Simulation summary

GeBiSbSe₄ (#160); r2SCAN+rVV10 (remark: doubtful: it includes the strain energy of another functional's geometry); formation energy from the elements: -0.28 eV per atom
Cd₂SeTe (#156), (112̄0) face, 6.6-Å-thick slab; HSEsol; calculated lowest direct bandgap: 2.569 eV
magnesium oxide, neutral fluorine interstitial, supercell of 32 atoms, under oxygen-rich conditions; SevenNet-0 (machine-learned potential); ΔEf: 0.92 eV
InScZnO₄ (#160), (112̄0) face, 6.8-Å-thick slab; r²SCAN (remark: doubtful: it includes the strain energy of another functional's geometry); E_surf: 1.21 J m-2
zinc metastannate (#155); GGA-PBEsol; unit-cell parameter a: 5.277 Å; length of lattice vector c: 14.22 Å
MoTe4Br (P-1), Bi substituting for Te (site 3 of 4), 1 in 16; PBE+D3(BJ); calculated largest energy gap near the Fermi level: 0.258 eV; calculated E_LUMO − E_HOMO: 0.000 eV
Li₈Se₃SO₁₆ (#1); GGA-PBEsol; electron effective mass m*: 0.88 m₀
NbMnN (#109), (110) face, 4.5-Å-thick slab; GGA-PBE; net magnetic moment μ: 0.62 μB per atom